First-principles data

Fm-3m Ir2P(100) on Fm-3m MgO(100) by r²SCAN+rVV10 with HSE06 band edges (remark: this method failed a lab check: a barrier's change between two metals on one substrate) → φ_Bn 3.15 eV, φ_Bp 3.54 eV
cubic Xe(110)/tetragonal AgAlTe2(110) interface by r²SCAN+rVV10 with HSE06 band edges → valence band step from AgAlTe2 to Xe -2.65 eV, conduction band step from AgAlTe2 to Xe 2.36 eV
hexagonal WSe2(0001)/rhombohedral RbLaO2(0001) interface by r²SCAN+rVV10 with HSE06 band edges → valence band step from RbLaO2 to WSe2 -0.302 eV, conduction band step from RbLaO2 to WSe2 -3.63 eV
zinc-blende ZnS [F-43m, cubic] by r2SCAN meta-GGA → magnetic moment per atom 0.00 μ_B/atom